Simulation summary

Task: estimate the r²SCAN result for trigonal ZrMn₂C₂ (space group P3̄m1, trigonal).
Answer: field gradient Vzz (Zr) 1.10 ×10²¹ V/m², field gradient's asymmetry (Zr) 0.00, quadrupole coupling size (Zr) 4.69 MHz, highest NQR line (Zr) 1.41 MHz, field gradient Vzz (Mn) -3.02 ×10²¹ V/m² and field gradient's asymmetry (Mn) 0.00